DFT results

crystal, case, theory, remark, result, lab value
lead zirconate (001) (distorted by relaxation) deposited on molybdenum mononitride (10-10), -, r2SCAN+rVV10, this method missed its lab check, out-of-plane static dielectric constant of the film material (bulk value) 89.1; bulk electronic dielectric constant of the film material normal to the interface 5.72, -
gallium on top of cadmium selenide (10-10), -, r2SCAN meta-GGA, -, interface energy per unit area 0.25 J/m², -
lanthanum oxybromide (001) deposited on tungsten carbide (10-10), -, r2SCAN+rVV10, this method missed its lab check, out-of-plane static dielectric constant of the film material (bulk value) 11.1; bulk electronic dielectric constant of the film material normal to the interface 4.27, -
gallium arsenide–ZnS1−xSex (x = 0.75) heterointerface grown on GaAs(110), -, HSE06 + spin-orbit coupling, this method failed a lab check: barrier for electrons, conduction band lineup (ZnS0.25Se0.75 measured from GaAs) 0.041 eV, -
"silver gallium selenide (110)/cadmium silicon arsenide (110) heterostructure, coincidence cell 3", -, r2SCAN+rVV10 with HSE06 band edges, this method missed its lab check, valence band lineup (AgGaSe2 measured from CdSiAs2) -0.48 eV; conduction band lineup (AgGaSe2 measured from CdSiAs2) -0.55 eV, -
Ba0.5Sr0.5ZrO3/SrHfO3 on SrHfO3(001), -, a dielectric-dependent hybrid + spin-orbit coupling, -, valence band lineup (Ba0.5Sr0.5ZrO3 measured from SrHfO3) 0.082 eV; calculated E_g(Ba0.5Sr0.5ZrO3) 5.548 eV; calculated E_g(SrHfO3) 6.437 eV, -
"pentatitanium trisilicide on top of silicon(110), with As segregation", -, r2SCAN meta-GGA, -, interface energy per unit area 0.49 J/m², -
hafnium tritelluride (001) deposited on indium nitride (11-20), -, r2SCAN+rVV10, this method failed a lab check: work of separation, ideal work of separation (W_sep) 0.50 J/m², -
niobium monosulfide on top of SiGe(001), -, r2SCAN with HSE06 band edges, this method failed its lab check, E_c − E_F at the interface 0.43 eV; E_F − E_v at the interface 0.60 eV, -
tantalum diarsenide (20-1) deposited on scandium oxysulfide (0001), -, r2SCAN+rVV10, -, shortest distance across the interface 2.06 Å; interfacial dipole 1.34 eV, -
I4/mmm WSi2(001) on Pm-3m NbO(100), -, r2SCAN+rVV10, -, ideal work of separation (W_sep) 4.02 J/m²; shortest distance across the interface 2.43 Å; contact potential 1.59 eV, -
Ag(110) contact on GaAs(110) with Ga replaced by Mg at the interface, 2.2×10¹⁴ per cm², r2SCAN meta-GGA, the reference site may not be converged; an idealized interface; this method failed its lab check on Si and Ge, bulk-to-interface segregation energy ΔE_seg (GaAs bulk reference) -0.66 eV, -
AgScO2(0001) deposited on barium bismuthate (20-1), -, r2SCAN+rVV10, -, ideal work of separation (W_sep) 1.83 J/m²; shortest distance across the interface 2.04 Å; interfacial dipole -0.18 eV, -
Cmcm CaSO4(100) on P3121 Te(10-10), -, r2SCAN+rVV10 with HSE06 band edges, -, valence band lineup (CaSO4 measured from Te) -3.90 eV; conduction band lineup (CaSO4 measured from Te) 3.91 eV, -
Ba3Cu on amorphous Al2O3, -, r2SCAN with HSE06 band edges, a learned potential made the glass; doubtful, E_F − E_v at the interface 5.264 eV, -
LaAsTe(101) deposited on cubic carbon(111), -, r2SCAN+rVV10, -, shortest distance across the interface 2.16 Å, -
MgSe0.5625Te0.4375/InP0.5625Sb0.4375 on MgSe0.5625Te0.4375(110), -, HSE06 + spin-orbit coupling, -, valence band lineup (MgSe0.5625Te0.4375 measured from InP0.5625Sb0.4375) -1.383 eV; calculated E_g(MgSe0.5625Te0.4375) 2.890 eV; calculated E_g(InP0.5625Sb0.4375) 0.497 eV, -
lutetium monosulfide (100) deposited on strontium titanate (100), -, r2SCAN+rVV10, this method failed a lab check: work of separation, ideal work of separation (W_sep) 3.02 J/m², -
Pd2B on top of zinc oxide (0001), -, r2SCAN meta-GGA, -, interface energy per unit area 0.89 J/m², -
Fm-3m HfO2(110) on P-4m2 CdZnTe2(112) [zincblende (110)], -, r2SCAN+rVV10 with HSE06 band edges, -, valence band lineup (HfO2 measured from CdZnTe2) -3.03 eV; conduction band lineup (HfO2 measured from CdZnTe2) 0.87 eV, -
hexagonal lanthanum(0001) deposited on gallium arsenide (110), -, r2SCAN+rVV10, -, shortest distance across the interface 2.94 Å; interfacial dipole -0.98 eV, -
"scandium monosilicide on top of silicon(110), with Ca segregation", -, r2SCAN meta-GGA, -, interface energy per unit area 0.51 J/m², -
chromium(110) bonded to calcium zirconate (001), -, r2SCAN+rVV10, this method failed a lab check: a work of adhesion's change between two substrates, separation work 2.00 J/m²; work of adhesion (lesser of the work of separation and twice the metal surface energy) 2.00 J/m²; angle of contact 111 deg, -
Fm-3m NbN(100) on P42/mnm TaO2(110), -, r2SCAN+rVV10, -, ideal work of separation (W_sep) 1.71 J/m²; shortest distance across the interface 2.03 Å, -
dicalcium germanide (100)/scandium vanadate (110) heterostructure, -, r2SCAN+rVV10 with HSE06 band edges, -, valence band lineup (Ca2Ge measured from ScVO4) 3.80 eV; conduction band lineup (Ca2Ge measured from ScVO4) 0.35 eV, -
AlAs0.125P0.75Sb0.125–Si0.125Ge0.75Sn0.125 heterointerface grown on GaAs(110), -, HSE06 + spin-orbit coupling, -, valence band lineup (AlAs0.125P0.75Sb0.125 measured from Si0.125Ge0.75Sn0.125) -1.325 eV; calculated E_g(AlAs0.125P0.75Sb0.125) 1.676 eV; calculated E_g(Si0.125Ge0.75Sn0.125) 0.481 eV, -
I-42d AgGaTe2(110) on F-43m AlSb(110), -, r2SCAN+rVV10, not checked against measurements, valence band lineup (AgGaTe2 measured from AlSb) -0.10 eV; conduction band lineup (AgGaTe2 measured from AlSb) -0.74 eV, -
monoclinic bismuth vanadate (11-1) deposited on MgAl2C2(10-11), -, r2SCAN+rVV10, -, ideal work of separation (W_sep) 1.33 J/m²; shortest distance across the interface 1.81 Å; interfacial dipole -0.05 eV, -
aluminum(111) bonded to rutile-structured silica(100), -, r2SCAN+rVV10 with HSE06 band edges, -, E_c − E_F at the interface 2.08 eV, "Al on SiO2 (amorphous): Schottky barrier for electrons = 3.2 eV (film, metal Fermi level to SiO2 conduction band edge)"
Zr5Ge3 on top of indium phosphide (001), -, r2SCAN with HSE06 band edges, this method failed its lab check, E_c − E_F at the interface 0.44 eV; E_F − E_v at the interface 0.90 eV, -
thallium(0001) bonded to calcium tungstate (112), -, r2SCAN+rVV10, this method failed a lab check: a work of adhesion's change between two substrates, separation work 0.38 J/m²; work of adhesion (lesser of the work of separation and twice the metal surface energy) 0.38 J/m²; angle of contact 101 deg, -
gallium nitride covered by amorphous In0.6Ti0.4O1.7, -, r2SCAN with hybrid band edges, a learned potential made the glass; this method failed a lab check: barrier for electrons, conduction band lineup (In0.6Ti0.4O1.7 measured from GaN) -0.114 eV, -